With optB86b-vdW, we obtain for TcPt2 (P-3m1) a ΔEf of -0.11 eV atom⁻¹.
With r²SCAN, we obtain for a (100) slab of In4Se3 (Pnnm, No. 58) an E_surf of 0.21 J m⁻².
Calculations on rhombohedral CsGeCl3 (R3m, No. 160) (wavelength: 430, thickness: 500, diameter: 20, bias: 1.2, gap: HSE06, bands: semilocal) with AMSET (on r2SCAN's bands) yield a μn (photodiode) of 15.2 cm²/(V s) and a μp in the photodiode of 35.7 cm²/(V s).
With r²SCAN, we obtain for a (100) slab of Au8Bi7YO24 (Pm, No. 6) an E_surf of 0.47 J m⁻².
Calculations on pyrochlore Hf2Tb2O7 with HSE06 (remark: 4f levels left out) yield a computed direct gap Eg^dir of 4.80 eV.
With r²SCAN, we obtain for CdAg2GeTe4 (I-4, No. 82) a V/N of 32.3 Å³/atom.
Calculations on BS (P63/mmc, No. 194) (temperature: 300) with r2SCAN+rVV10 yield an average lattice thermal conductivity κL at room temperature without isotope scattering (Boltzmann transport equation, r2SCAN) of 180.79 W m⁻¹ K⁻¹, a four-phonon contribution to the total scattering rate of heat-carrying phonons at room temperature (BTE, r2SCAN) of 1.6 % and a phonon mean free path at which the normalized cumulative κL reaches 0.5 (BTE with r2SCAN, T = 300 K) of 268.9 nm.
With HSE06+D3, we obtain for AuCdCuSiTe4 (I-4, No. 82) a computed direct gap Eg^dir of 1.06 eV and a density of 6.72 g/cc.